{"compound": "largely disordered MgNi on amorphous HfO2 with 2 O/nm² between them", "method": "r2SCAN with HSE06 band edges", "remark": "a learned potential made the glass; doubtful", "hole barrier [eV]": 4.36}
{"compound": "a-Ga₀.₆Sr₀.₄O₁.₃/4H-SiC stack", "method": "r2SCAN with hybrid band edges", "remark": "a learned potential made the glass", "hole barrier [eV]": 2.395}
{"compound": "crystalline NbRu on an a-ZrO₂ substrate, with 4.5 O/nm² at the interface", "method": "r2SCAN with HSE06 band edges", "remark": "a learned potential made the glass; doubtful", "hole barrier [eV]": 3.646}
{"compound": "amorphous Ti0.6La0.4O1.31N0.33 on 4H-SiC", "method": "r2SCAN with hybrid band edges", "remark": "a learned potential made the glass", "hole barrier [eV]": 1.251}
{"compound": "Mo₃La on an a-Al₂O₃ substrate", "method": "r2SCAN with HSE06 band edges", "remark": "a learned potential made the glass; doubtful", "hole barrier [eV]": 5.014}
{"compound": "a-Hf₀.₇Ge₀.₃O₂/4H-SiC stack", "method": "r2SCAN with hybrid band edges", "remark": "a learned potential made the glass", "hole barrier [eV]": 2.082}
{"compound": "largely disordered BaHf on an a-ZrO₂ substrate, with 2 O/nm² at the interface", "method": "r2SCAN with HSE06 band edges", "remark": "a learned potential made the glass; doubtful", "hole barrier [eV]": 4.359}
{"compound": "crystalline Ti₃WC₄ on an a-HfO₂ substrate, with 4.5 O/nm² at the interface", "method": "r2SCAN with HSE06 band edges", "remark": "a learned potential made the glass; doubtful", "hole barrier [eV]": 4.285}
{"compound": "amorphous Be0.9Ca0.1O1 on 4H-SiC", "method": "r2SCAN with hybrid band edges", "remark": "a learned potential made the glass", "hole barrier [eV]": 2.942}
{"compound": "Cr₃Nb on an a-SiO₂ substrate", "method": "r2SCAN with HSE06 band edges", "remark": "a learned potential made the glass; doubtful", "hole barrier [eV]": 5.282}
{"compound": "W₃Ta on an a-HfSiO₄ substrate", "method": "r2SCAN with HSE06 band edges", "remark": "a learned potential made the glass; doubtful", "hole barrier [eV]": 4.607}
{"compound": "crystalline Nb3TiN4 on amorphous HfO2 with 4.5 O/nm² between them", "method": "r2SCAN with HSE06 band edges", "remark": "a learned potential made the glass; doubtful", "hole barrier [eV]": 3.027}
{"compound": "crystalline Ti₃TaC₄ on an a-ZrO₂ substrate, with 7 O/nm² at the interface", "method": "r2SCAN with HSE06 band edges", "remark": "a learned potential made the glass; doubtful", "hole barrier [eV]": 4.095}
{"compound": "a-Al₀.₆P₀.₄O₁.₃₈N₀.₃₅/GaN stack", "method": "r2SCAN with hybrid band edges", "remark": "a learned potential made the glass", "hole barrier [eV]": 0.806}
{"compound": "1L-PbI₂/Bi(011̄2) interface", "method": "r2SCAN+rVV10 with HSE06 band edges", "remark": "this method failed a lab check: a barrier's change between two contacts, against spectra", "hole barrier [eV]": 2.659}
{"compound": "crystalline Mo₃TaC₄ on an a-Al₂O₃ substrate, with 7 O/nm² at the interface", "method": "r2SCAN with HSE06 band edges", "remark": "a learned potential made the glass; doubtful", "hole barrier [eV]": 3.515}
{"compound": "CoZn on an a-ZrO₂ substrate", "method": "r2SCAN with HSE06 band edges", "remark": "a learned potential made the glass; doubtful", "hole barrier [eV]": 4.08}
{"compound": "a-Zr₀.₇Al₀.₃O₁.₃₅N₀.₃₄/GaN stack", "method": "r2SCAN with hybrid band edges", "remark": "a learned potential made the glass", "hole barrier [eV]": 0.216}
{"compound": "Ru₃W on an a-SiO₂ substrate", "method": "r2SCAN with HSE06 band edges", "remark": "a learned potential made the glass; doubtful", "hole barrier [eV]": 5.017}
{"compound": "AlCd on amorphous Al2O3", "method": "r2SCAN with HSE06 band edges", "remark": "a learned potential made the glass; doubtful", "hole barrier [eV]": 4.688}
{"compound": "amorphous Ta0.9La0.1O1.75N0.44 on 4H-SiC", "method": "r2SCAN with hybrid band edges", "remark": "a learned potential made the glass", "hole barrier [eV]": 1.279}
{"compound": "a-Nb₀.₈Tb₀.₂O₂.₃/GaN stack", "method": "r2SCAN with hybrid band edges", "remark": "a learned potential made the glass; 4f levels left out", "hole barrier [eV]": 1.222}
{"compound": "Ru₃Ga on an a-ZrO₂ substrate", "method": "r2SCAN with HSE06 band edges", "remark": "a learned potential made the glass; doubtful", "hole barrier [eV]": 3.563}
{"compound": "crystalline PdRu on an a-HfSiO₄ substrate, with 4.5 O/nm² at the interface", "method": "r2SCAN with HSE06 band edges", "remark": "a learned potential made the glass; doubtful", "hole barrier [eV]": 3.122}
{"compound": "a-Sc₀.₆Ge₀.₄O₁.₂₄N₀.₃₁/4H-SiC stack", "method": "r2SCAN with hybrid band edges", "remark": "a learned potential made the glass", "hole barrier [eV]": 1.425}
{"compound": "crystalline Ti₃Ir on an a-HfO₂ substrate, with 7 O/nm² at the interface", "method": "r2SCAN with HSE06 band edges", "remark": "a learned potential made the glass; doubtful", "hole barrier [eV]": 4.027}
{"compound": "crystalline Ni3Cu on amorphous Al2O3 with 7 O/nm² between them", "method": "r2SCAN with HSE06 band edges", "remark": "a learned potential made the glass; doubtful", "hole barrier [eV]": 1.974}
{"compound": "a-Si₀.₇Sc₀.₃O₁.₈₅/GaN stack", "method": "r2SCAN with hybrid band edges", "remark": "a learned potential made the glass", "hole barrier [eV]": 1.762}
{"compound": "α-FeSi₂ on top of N-terminated diamond(111)", "method": "r2SCAN with HSE06 band edges", "remark": "this method failed its lab check", "hole barrier [eV]": 3.70}
{"compound": "largely disordered Pt₃Lu on an a-HfO₂ substrate", "method": "r2SCAN with HSE06 band edges", "remark": "a learned potential made the glass; doubtful", "hole barrier [eV]": 3.347}
{"compound": "crystalline Pt on an a-HfSiO₄ substrate, with 7 O/nm² at the interface", "method": "r2SCAN with HSE06 band edges", "remark": "a learned potential made the glass; doubtful", "hole barrier [eV]": 1.934}
{"compound": "Nb3Be on amorphous Al2O3", "method": "r2SCAN with HSE06 band edges", "remark": "a learned potential made the glass; doubtful", "hole barrier [eV]": 4.503}